Calculated properties

PBEsol on HSE06 geometries run on Al2SiO5 on (0001)-oriented GaN, Ga dangling bond (backed by three N) with Ge in place of the Ga (charge 0; 0.6 Å into the GaN from the interface at the Ga face (0001) of GaN; nearest its centre are Ge at 0.0 Å, N at 2.0 Å and N at 2.0 Å) in a stack (remark: atoms' shifts narrowly missed their lab check; one small model of the interface) finished: defect-induced ΔE_B(N 1s) (initial state, averaged over 2 atoms 2.0 Å from the defect center) = 0.12 eV, initial-state N 1s BE with the defect minus that without it, for one atom 2.1 Å from the defect center = -0.05 eV, initial-state O 1s BE with the defect minus that without it, for one atom 3.0 Å from the defect center = 0.07 eV, defect-induced ΔE_B(Ga 2p) (initial state, averaged over 5 atoms 3.2 Å from the defect center) = 0.05 eV, initial-state Ga 2p BE with the defect minus that without it, for one atom 3.3 Å from the defect center = 0.02 eV, change in Ga 2p binding energy on introducing the defect (initial-state model, single atom, lower in value of 2 kinds of site 3.4 Å from the defect centre) = -0.06 eV